{"formula": "NbO8Ti3", "sg": "P2/m", "case": "-3% biaxial strain in the (100) plane", "xc": "GFN1-xTB (tight binding)", "density of states within about 0.4 eV of the Fermi level [states/eV per atom]": 0.326, "energy relative to the unstrained cell [meV/atom]": 12.62, "mean in-plane stress, positive in tension [GPa]": -7.478}
{"formula": "TaWMo2Se8", "sg": "P-6m2", "case": "-1.5% biaxial strain in the (11-20) plane, other dimensions held", "xc": "GFN1-xTB (tight binding)", "density of states within about 0.4 eV of the Fermi level [states/eV per atom]": 0.285}
{"formula": "Hf8N5", "sg": "P-4m2", "xc": "rSCAN", "density of states within about 0.4 eV of the Fermi level [states/eV per atom]": 0.417}
{"formula": "As2Zr", "sg": "Pnma", "case": "+6.75% shear strain between [100] and [010]", "xc": "DFT-PBEsol", "density of states within about 0.4 eV of the Fermi level [states/eV per atom]": 0.214}